Q: What does DD-RSH-CAM give for the W_Ta defect in wolframite-type GaTaO4 [P2/c]?
A: The photoluminescence linewidth at 300 K for recombination of a valence-band hole with the defect in charge state 0 is 0.75 eV.

Q: What does r²SCAN+rVV10 with HSE06 band edges give for Ni on Zn's site in HgZnSe2 [I-42d]?
A: The FWHM at 300 K of the luminescence from electron capture by a centre of charge +1 is 0.25 eV.

Task: estimate the r²SCAN with HSE06 band edges result for Ga on Sn's site in rutile SnO2 [P42/mnm] (remark: further charges may be stable).
Answer: FWHM at 300 K of the luminescence from electron capture by a centre of charge 0 0.61 eV

Q: What does r²SCAN with HSE06 band edges give for Ba vacancy in Ba2BN2F [Pnma] (site 4c at 0.18 0.25 0.51)?
A: The FWHM at 300 K of the luminescence from electron capture by a centre of charge -1 is 0.48 eV.

Q: What does HSE06 give for the W_Nb defect in wolframite-type InNbO4?
A: The photoluminescence linewidth at 300 K for recombination of a valence-band hole with the defect in charge state 0 is 0.68 eV.

Task: estimate the r²SCAN with HSE06 band edges result for the V_O defect in Sr2Hf3O8 [C2/m] (on the 4i (0.4, 0, 0.54) site) (remark: further charges may be stable).
Answer: photoluminescence linewidth at 300 K for recombination of a valence-band hole with the defect in charge state +1 0.65 eV

Task: estimate the r²SCAN with HSE06 band edges result for the N_O defect in Mg6GeO8 [Fm-3m] (24e (0.23, 0, 0)).
Answer: FWHM at 300 K of the luminescence from electron capture by a centre of charge 0 0.78 eV

Task: estimate the r²SCAN with HSE06 band edges result for the V_Bi defect in KBi2CuS4 [Cmc2_1] (Wyckoff position 4a (0, 0.35, 0.21)) (remark: further charges may be stable).
Answer: FWHM at 300 K of the luminescence from electron capture by a centre of charge -2 0.35 eV

Q: What does HSE06 give for the Ti_Mg defect in MgZn7Se8 [F-43m] (remark: further charges may be stable)?
A: The photoluminescence linewidth at 300 K for recombination of a valence-band hole with the defect in charge state 0 is 0.30 eV.

Task: estimate the r²SCAN with HSE06 band edges result for the Si_B defect in BiBO3 [P2_1/c].
Answer: photoluminescence linewidth at 300 K for recombination of a valence-band hole with the defect in charge state 0 0.74 eV

Task: estimate the r²SCAN with HSE06 band edges result for the Zr_Y defect in YScO2Se [P2_1/m] (remark: further charges may be stable).
Answer: photoluminescence linewidth at 300 K for recombination of a valence-band hole with the defect in charge state 0 0.46 eV

Task: estimate the r²SCAN+rVV10 with HSE06 band edges result for the Zr_Sc defect in Na3NdSc2Te6 [C2/m].
Answer: photoluminescence linewidth at 300 K for recombination of a valence-band hole with the defect in charge state 0 0.26 eV

Task: estimate the r²SCAN+rVV10 with HSE06 band edges result for Li on Zn's site in ZnIn2Se2S2 [P1] (remark: further charges may be stable).
Answer: FWHM at 300 K of the luminescence from electron capture by a centre of charge 0 0.36 eV

Task: estimate the r²SCAN with HSE06 band edges result for the Ge_P defect in Zn7P10 [Fdd2] (16b site (0.05, 0.37, 0.6)).
Answer: FWHM at 300 K of the luminescence from electron capture by a centre of charge 0 0.25 eV

Q: What does HSE06 give for the Li_Ca defect in γ-Ca2SiO4 [Pnma] (Wyckoff position 4a (0, 0, 0)) (remark: further charges may be stable)?
A: The FWHM at 300 K of the luminescence from electron capture by a centre of charge 0 is 0.79 eV.

Task: estimate the r²SCAN+rVV10 with HSE06 band edges result for the F_Se defect in Cs2Ac2ZrSe6 [C2/m] (8j, frac. coords. 0.21 0.15 0.69) (remark: further charges may be stable).
Answer: photoluminescence linewidth at 300 K for recombination of a valence-band hole with the defect in charge state 0 0.38 eV

Q: What does r²SCAN with HSE06 band edges give for Zr on Er's site in K4Er3ScO8 [R-3m] (remark: further charges may be stable)?
A: The photoluminescence linewidth at 300 K for recombination of a valence-band hole with the defect in charge state 0 is 0.67 eV.

Task: estimate the DD-RSH-CAM result for the Ca_Si defect in 4H-SiC [P6_3mc] (Wyckoff position 2a (0, 0, 0)) (remark: further charges may be stable).
Answer: photoluminescence linewidth at 300 K for recombination of a valence-band hole with the defect in charge state -2 0.41 eV

Q: What does r²SCAN+rVV10 with HSE06 band edges give for the V_S defect in WSeS [P-3m1] (2d site at (1/3, 2/3, 0.94))?
A: The photoluminescence linewidth at 300 K for recombination of a valence-band hole with the defect in charge state -1 is 0.17 eV.

Task: estimate the r²SCAN with HSE06 band edges result for the V_K defect in KBaYSi2O7 [P2_1/c] (remark: further charges may be stable).
Answer: FWHM at 300 K of the luminescence from electron capture by a centre of charge 0 0.79 eV

Task: estimate the r²SCAN with HSE06 band edges result for the Cr_Mg defect in Ba2MgB6O12 [R-3] (remark: further charges may be stable).
Answer: photoluminescence linewidth at 300 K for recombination of a valence-band hole with the defect in charge state 0 0.92 eV

Task: estimate the r²SCAN with HSE06 band edges result for the Y_i defect in orthorhombic YF3 [Pnma].
Answer: photoluminescence linewidth at 300 K for recombination of a valence-band hole with the defect in charge state +2 0.77 eV

Task: estimate the r²SCAN with HSE06 band edges result for interstitial O in Ca2Ti3O8 [C2/m] (remark: further charges may be stable).
Answer: FWHM at 300 K of the luminescence from electron capture by a centre of charge -1 0.80 eV

Task: estimate the r²SCAN with HSE06 band edges result for Al on Si's site in Ca4Al2Si2O11 [C2] (remark: further charges may be stable).
Answer: FWHM at 300 K of the luminescence from electron capture by a centre of charge 0 0.76 eV

Task: estimate the r²SCAN with HSE06 band edges result for B on C's site in Al4C2SeS [I-4] (site 2c at 0 0.5 0.25).
Answer: photoluminescence linewidth at 300 K for recombination of a valence-band hole with the defect in charge state -1 0.38 eV

Q: What does r²SCAN+rVV10 with HSE06 band edges give for F on Te's site in LaGaTe2 [P21/m] (site 2e at 0.7 0.25 0.42) (remark: further charges may be stable)?
A: The photoluminescence linewidth at 300 K for recombination of a valence-band hole with the defect in charge state -1 is 0.24 eV.

Q: What does r²SCAN with HSE06 band edges give for the Er_Zr defect in Cs2ZrF6 [P-3m1] (remark: further charges may be stable)?
A: The FWHM at 300 K of the luminescence from electron capture by a centre of charge 0 is 0.99 eV.

Q: What does DD-RSH-CAM give for interstitial Na in α-quartz SiO2 [P3221] (remark: further charges may be stable)?
A: The photoluminescence linewidth at 300 K for recombination of a valence-band hole with the defect in charge state 0 is 1.24 eV.

Task: estimate the r²SCAN with HSE06 band edges result for the Cr_Nb defect in BaNbSbO6 [P-31c].
Answer: photoluminescence linewidth at 300 K for recombination of a valence-band hole with the defect in charge state -1 0.61 eV

Q: What does HSE06 give for F on O's site in MoO3-II [P21/m] (site 2e at 0.6 0.25 0.18)?
A: The photoluminescence linewidth at 300 K for recombination of a valence-band hole with the defect in charge state 0 is 0.57 eV.

Task: estimate the r²SCAN with HSE06 band edges result for the Al_Zr defect in Hf3ZrO8 [I-42m].
Answer: FWHM at 300 K of the luminescence from electron capture by a centre of charge 0 0.84 eV